Computed values

Task: estimate the GGA-PBEsol result for perovskite (SrTiO3)_4 containing 1 substitutional Ba at Sr positions ((111) film at -2% biaxial strain, space group Pm, pseudocubic axes a ≤ b ≤ c) (remark: the same calculation in r2SCAN+rVV10 missed its lab check; functionals disagree on how polar it is; for one orientation of the dopants; the cell is polar, so this may be a frozen ferroelectric's response; r2SCAN+rVV10 missed a lab check of how strain shifts anatase's soft mode; omits the quantum motion that keeps real SrTiO3 non-polar).
Answer: polar soft-mode frequency ωSM along a 91 cm⁻¹, b-axis soft-mode frequency 105 cm⁻¹, polar soft-mode frequency ωSM along c 105 cm⁻¹, soft-mode fraction of the ionic dielectric tensor component ε_ion,aa 0.53, ratio of the soft-mode dielectric strength to the ionic permittivity along b 0.22 and soft-mode fraction of the ionic dielectric tensor component ε_ion,cc 0.22